Calculations on CS2 [Pbcn] (at p = 2 GPa) with OFR2 (remark: doubtful: it includes the strain energy of another functional's geometry) yield an enthalpy relative to the P42/mnm phase of -10.85 meV atom⁻¹. With LDA, we obtain for CSe2 [Pa-3] (at p = 4 GPa) (remark: doubtful: it includes the strain energy of another functional's geometry) an enthalpy relative to the P42/mnm phase of -14.75 meV atom⁻¹. Calculations on CTe2 [Cmce] (at p = 2 GPa) with PET-MAD-S 1.6 (machine-learned potential) (remark: doubtful: it includes the strain energy of another functional's geometry) yield an enthalpy relative to the P42/mnm phase of -57.66 meV atom⁻¹. With PET-MAD-S 1.6 (machine-learned potential), we obtain for RhIn3 [Pnma] (at p = 4 GPa) an enthalpy relative to the P42/mnm phase of -14.33 meV atom⁻¹. With optB88-vdW, we obtain for S [P4_12_12] (at p = 4 GPa) an enthalpy relative to the P42/mnm phase of -0.96 meV atom⁻¹.